First-principles data

DFT (r2SCAN) gives Pt₃Ge [#221] (on the lattice of Ni3Ge) (remark: without LO-TO splitting) a highest phonon wavenumber at q = 0 (without LO–TO splitting) of 360 cm⁻¹.

PET-OMat-S (machine-learned potential) predicts that ordered In₀.₅Ga₀.₂₅Al₀.₂₅Sb [#6] (remark: without LO-TO splitting) has a highest phonon wavenumber at q = 0 (without LO–TO splitting) of 289 cm⁻¹.